DFT (r2SCAN) run on monoclinic BaAs2P(001) slab in C2/m, No. 12, 9.0 Å film finished: electron affinity = 2.19 eV
PBEsol+DMFT run on tetragonal SrRuCoAs2 in I-4m2, No. 119, substitutional K impurity at the Sr site, 1 in 5 finished: largest lasting moment of a d shell in the paramagnet = 0.084 μB, largest instantaneous moment of a d shell = 1.469 μB
DFT (r2SCAN) run on In4NP2As in Cm, (010) surface, 8.0 Å film finished: calculated smallest direct gap = 1.102 eV
DFT (r2SCAN) run on orthorhombic AgAlS2(100) slab in Pna2_1, No. 33, 16.4 Å film finished: surface energy = 0.54 J/m2